Calculated properties

## ZrTiO4 [I-4m2], neutral missing Zr atom, biaxially strained by -1% in the (001) plane, supercell of 30 atoms, pure-element chemical potentials
revTPSS results
remark: doubtful: it includes the strain energy of another functional's geometry
formation enthalpy: 16.1 eV

## SiGe [I-4m2], neutral missing Ge atom (next to 2 Ge and 2 Si), in the silicon-rich limit, using a cell of 30 atoms
GGA-PBE results
remark: doubtful: it includes the strain energy of another functional's geometry
formation enthalpy: 2.7 eV

## Ga2NAs [P3m1], neutral missing N atom (site 2 of 2), 32-atom cell, μ_i = μ_i(pure element)
GGA-PBE results
formation enthalpy: 1.5 eV

## GeSi2 [C2/m], neutral antisite Ge on the Si sublattice (next to 2 Ge and 2 Si), biaxial ε_∥ = -3% in (001) ({311} in cubic indices), 36 atoms/cell, Ge-rich chemical potentials
GGA-PBEsol results
formation enthalpy: 0.1 eV

## trigonal Te [P3_221], neutral Cu at an interstitial site, 27-atom cell, μ_i = μ_i(pure element)
r2SCAN+D3(BJ) results
remark: doubtful: it includes the strain energy of another functional's geometry
formation enthalpy: 1.1 eV

## SnSi4C3Ge2 [Cm], neutral Li interstitial, 30-atom cell, from the pure elements
GGA-PBEsol results
formation enthalpy: 0.8 eV

## Li4RhH4 [I4/m], neutral missing Rh atom, 36-atom cell, μ_i = μ_i(pure element)
r²SCAN results
remark: doubtful: it includes the strain energy of another functional's geometry
formation enthalpy: 1.5 eV

## MgZnO2 [Ima2], neutral missing O atom (next to 1 Mg and 3 Zn), 32-atom cell, μ_i = μ_i(pure element)
DFT-LDA results
remark: doubtful: it includes the strain energy of another functional's geometry
formation enthalpy: 4.7 eV

## Pb2SnS2Se [P3m1], neutral missing Pb atom (next to 6 S), biaxially strained by +1% in the (0001) plane, supercell of 24 atoms, pure-element chemical potentials
RPBE results
remark: doubtful: it includes the strain energy of another functional's geometry
formation enthalpy: 0.9 eV

## Ti3Mo3Al2C4 [P3m1], neutral missing Ti atom (site 2 of 3), 48-atom cell, μ_i = μ_i(pure element)
GGA-PBE results
formation enthalpy: 3.6 eV

## AgAl [P3m1], neutral missing Ag atom (site 1 of 4), in the silver-rich limit, using a cell of 32 atoms
PET-OMat-S (machine-learned potential) results
formation enthalpy: 0.8 eV

## ZnO [P4_2/mnm], neutral Zn interstitial, (001) biaxial strain ε = +3%, 32-atom cell, O-rich limit
PBE+D3 results
remark: doubtful: it includes the strain energy of another functional's geometry
formation enthalpy: 5.3 eV

## Ge3Si3N8 [R3], neutral Si vacancy, 28-atom cell, from the pure elements
GGA-PBEsol results
formation enthalpy: 10.4 eV

## layered LiCoO2, neutral O interstitial, biaxially strained by +2% in the (0001) plane, supercell of 28 atoms, pure-element chemical potentials
GGA-PBE results
formation enthalpy: 1.6 eV

## YScAlN3 [P3m1], neutral missing Al atom, 24-atom cell, μ_i = μ_i(pure element)
GGA-PBE results
formation enthalpy: 7.4 eV

## WSSe, neutral missing Se atom in a sheet, in-plane strain ε_xx = ε_yy = -1%, 36 atoms per cell, elemental reference states
PET-MAD-S 1.6 (machine-learned potential) results
formation enthalpy: 2.4 eV

## gamma-TiAl [P4/mmm], neutral missing Ti atom, in the titanium-rich limit, using a cell of 32 atoms
r2SCAN+rVV10 results
remark: doubtful: it includes the strain energy of another functional's geometry
formation enthalpy: 2.3 eV

## Hf2V2GeSi [P4mm], neutral Si-on-Ge antisite, 24-atom cell, from the pure elements
r2SCAN+SOC results
remark: doubtful: it includes the strain energy of another functional's geometry
formation enthalpy: -0.3 eV

## PdPt3S4 [Fmmm], neutral antisite Pd on the Pt sublattice (site 2 of 2), 24-atom cell, μ_i = μ_i(pure element)
r²SCAN results
formation enthalpy: 0.1 eV

## W2MoS5Te [Cm], neutral S interstitial, 27-atom cell, from the pure elements
r2SCAN+D3(BJ) results
formation enthalpy: 2.5 eV

## ScYO3 [C2/m], neutral missing Sc atom, 30-atom cell, μ_i = μ_i(pure element)
GGA-PBEsol results
formation enthalpy: 11.8 eV

## K6Si2O7 [P2_1/c], neutral missing O atom (site 2 of 4), 30-atom cell, μ_i = μ_i(pure element)
MACE-MPA-0+D3(BJ) (machine-learned potential) results
formation enthalpy: 6.2 eV

## TaC [P63mc], neutral Ta interstitial, 32-atom cell, Ta-rich
GGA-PBEsol results
formation enthalpy: 2.8 eV

## PbSiGe2 [P3m1], neutral missing Ge atom (next to 4 Ge), 32-atom cell, μ_i = μ_i(pure element)
PET-MAD-S 1.6 (machine-learned potential) results
formation enthalpy: 2.4 eV

## Ba2CuHgS4 [P4/mmm], neutral Hg-on-S antisite (5-fold site), 32-atom cell, from the pure elements
r²SCAN results
formation enthalpy: 1.9 eV

## Cs3HF2 [Immm], neutral O interstitial, 30-atom cell, from the pure elements
MS2 results
remark: doubtful: it includes the strain energy of another functional's geometry
formation enthalpy: -3.3 eV

## Al3GaO6 [Cm], neutral missing Al atom (site 2 of 3), 30-atom cell, μ_i = μ_i(pure element)
GGA-PBEsol results
formation enthalpy: 12.4 eV

## HfTiN2 [P-6m2], neutral B at an interstitial site, 36-atom cell, μ_i = μ_i(pure element)
DFT-LDA results
remark: doubtful: it includes the strain energy of another functional's geometry
formation enthalpy: 3.6 eV

## Sn2Ge3Si3 [Pm], neutral Sn vacancy (site 1 of 2), 32-atom cell, from the pure elements
GGA-PBEsol results
remark: doubtful: it includes the strain energy of another functional's geometry
formation enthalpy: 2.0 eV

## Pb3S2Se [P-3m1], neutral missing S atom, 24-atom cell, μ_i = μ_i(pure element)
GGA-PBEsol results
formation enthalpy: 2.1 eV

## TiCoGa5 [P4/mmm], neutral Ga interstitial, 28-atom cell, μ_i = μ_i(pure element)
GGA-PBEsol results
remark: doubtful: it includes the strain energy of another functional's geometry
formation enthalpy: 1.9 eV

## WC-type NbN [P-6m2], neutral O at an interstitial site, in the niobium-rich limit, using a cell of 36 atoms
GGA-PBE results
formation enthalpy: 0.5 eV